Simulation summary

formula  case  method  remark  C_Q(¹⁷O) [MHz]
a-InGaZnO4 at a low density of 4.75 g/cm³  O atom (bonded to 1 In and 2 Ga; 3.22 Å from the defect) at an O vacancy (charge +2; the missing O was bonded to 2 In and 1 Ga; nearest metals In at 1.9 Å, In at 2.5 Å, Ga at 2.7 Å, Ga at 3.4 Å and In at 3.8 Å)  HSE06 on r2SCAN geometries  such values missed their lab check; a learned potential made the glass  5.48